DFT results

PBEsol on HSE06 geometries run on theta-Al2O3 in C2/m, Hf on Al's site next to a vacancy of O, charge 0, spin 1/2, on the Al site with 6 O at a mean 1.93 Å and the O site with 3 Al at a mean 1.79 Å, about Cs symmetry, nucleus: Al with 6 O at 1.86 to 2.02 Å, 3.21 Å from the atom with the most spin, mean of 2 alike (remark: the isotropic part lacks core polarization) finished: isotropic ²⁷Al hyperfine coupling a = 13.0 MHz, axial ²⁷Al hyperfine coupling b (A∥ = a + 2b) = 0.69 MHz
DD-PBE0 on HSE06 geometries run on wurtzite aluminium nitride, Cd substitutional on Al, charge +1, spin 1, about C1 symmetry, nucleus: Al with 4 N at 1.88 to 1.89 Å, 3.81 Å from the atom with the most spin (remark: rough, as it's sensitive to the k-mesh; the isotropic part lacks core polarization) finished: isotropic ²⁷Al hyperfine coupling a = -9.62 MHz, axial ²⁷Al hyperfine coupling b (A∥ = a + 2b) = 0.77 MHz